According to DFT (r2SCAN), an In atom (bonded to 6 O; 3.45 Å from the defect) at interstitial H (charge -1; as H on metal; nearest metals Ga at 1.5 Å, Ga at 2.8 Å, Ga at 3.1 Å, Ga at 3.3 Å and In at 3.4 Å) in amorphous oxide of In and Ga in the atomic ratio 1:5 (remark: not checked against measurements; a learned potential made the glass; usually not the lowest form at this charge; without the cell's charged background, about 0.2 eV higher per unit of positive charge; with the core hole its sign may differ) has an initial-state In 1s core-level binding energy shift relative to the In average in the defect-free film of -0.15 eV and a change in the atom's initial-state In 1s binding energy on introducing the defect of -0.15 eV.
According to BEEF-vdW on rev-vdW-DF2 geometries, an ordered monolayer of the alcohol C12H26O (R-OH → RO* + H*, R = dodecyl, H* on a surface anion) on bare anatase TiO2(101) (remark: not checked against measurements; a small difference, which magnifies errors; at one density or more, protons moved, so the layer isn't quite the equation's product) has a grafting energy per additional molecule between grafting densities of 2.58 and 3.45 nm⁻² (negative = favourable) of -1.7 eV and a grafting energy per additional molecule between grafting densities of 3.45 and 5.17 nm⁻² (negative = favourable) of -1.0 eV.